AlCl3/RuAl(110) with mixed Al/Ru termination was studied in optB88-vdW//rev-vdW-DF2 (remark: the same calculation in rev-vdW-DF2 missed its lab check on binding energies), where its ΔG of adsorption at 200 °C and a pressure of 10 Pa, harmonic adsorbate model equals -1.03 eV, its ΔG of adsorption at 300 °C and a pressure of 10 Pa, harmonic adsorbate model equals -0.78 eV and its ΔG of adsorption at 400 °C and a pressure of 10 Pa, harmonic adsorbate model equals -0.54 eV.
CH2CCHCCH on Al/Cu-terminated η2-CuAl(001) (axis setting b < c < a) was studied in optB88-vdW//rev-vdW-DF2 (remark: the same calculation in rev-vdW-DF2 missed its lab check on binding energies), where its ΔG of adsorption at 200 °C and a pressure of 10 Pa, harmonic adsorbate model equals -1.72 eV, its ΔG of adsorption at 300 °C and a pressure of 10 Pa, harmonic adsorbate model equals -1.40 eV and its ΔG of adsorption at 400 °C and a pressure of 10 Pa, harmonic adsorbate model equals -1.09 eV.
Within r2SCAN+rVV10//rev-vdW-DF2, AlH2F adsorbed on Al-terminated D023-ZrAl3(110) (remark: the same calculation in rev-vdW-DF2 missed its lab check on binding energies) is found to have a ΔG of adsorption at 200 °C and a pressure of 10 Pa, harmonic adsorbate model of -1.03 eV, a ΔG of adsorption at 300 °C and a pressure of 10 Pa, harmonic adsorbate model of -0.77 eV and a ΔG of adsorption at 400 °C and a pressure of 10 Pa, harmonic adsorbate model of -0.52 eV.
Within r2SCAN+rVV10//rev-vdW-DF2, adsorbed NO on θ-CuAl2(101) with mixed Al/Cu termination (remark: the same calculation in rev-vdW-DF2 missed its lab check on binding energies) is found to have a ΔG of adsorption at 200 °C and a pressure of 10 Pa, harmonic adsorbate model of -1.82 eV, a ΔG of adsorption at 300 °C and a pressure of 10 Pa, harmonic adsorbate model of -1.56 eV and a ΔG of adsorption at 400 °C and a pressure of 10 Pa, harmonic adsorbate model of -1.30 eV.
Within rev-vdW-DF2, CHCCHCHCCH adsorbed on Rh(100) (remark: this method missed its lab check on binding energies) is found to have a ΔG of adsorption at 200 °C and a pressure of 10 Pa, harmonic adsorbate model of -5.07 eV, a ΔG of adsorption at 300 °C and a pressure of 10 Pa, harmonic adsorbate model of -4.73 eV and a ΔG of adsorption at 400 °C and a pressure of 10 Pa, harmonic adsorbate model of -4.39 eV.
AlHI2 adspecies on the Al termination of Ni2Al3(10-11) was studied in r2SCAN+rVV10//rev-vdW-DF2 (remark: the same calculation in rev-vdW-DF2 missed its lab check on binding energies), where its ΔG of adsorption at 200 °C and a pressure of 10 Pa, harmonic adsorbate model equals -1.48 eV, its ΔG of adsorption at 300 °C and a pressure of 10 Pa, harmonic adsorbate model equals -1.22 eV and its ΔG of adsorption at 400 °C and a pressure of 10 Pa, harmonic adsorbate model equals -0.95 eV.
Al(C2H5)2Cp adsorbed on Al-terminated NiAl(100) was studied in RPBE//rev-vdW-DF2 (remark: the same calculation in rev-vdW-DF2 missed its lab check on binding energies; an adsorbate's ring lies on the surface, and has nearly left its metal), where its ΔG of adsorption at 200 °C and a pressure of 10 Pa, harmonic adsorbate model equals 0.39 eV, its ΔG of adsorption at 300 °C and a pressure of 10 Pa, harmonic adsorbate model equals 0.73 eV and its ΔG of adsorption at 400 °C and a pressure of 10 Pa, harmonic adsorbate model equals 1.06 eV.